DFT results

compound; symmetry; system; method; remark; result; expt.
monoclinic Pb2VI6; C2/m; -; LDA+U; -; largest spin moment on one atom 2.707 μB; -
triclinic HgMn3Te4; P1; -3% strain applied along the [010] axis; HSE12s; -; "largest spin moment on one atom 4.710 μB; energy relative to the unstrained cell 4.513 meV/atom; uniaxial stress, positive in tension -1.402 GPa"; -
tetragonal Sn2Ni2BaO7; I4/mmm; -; HSE; not the ground state; largest spin moment on one atom 1.754 μB; -
rhombohedral NiO; R-3m; -; DFT-LDA; -; largest spin moment on one atom 1.200 μB; ordered moment 2 μB (rhombohedral, for Ni, neutron diffraction)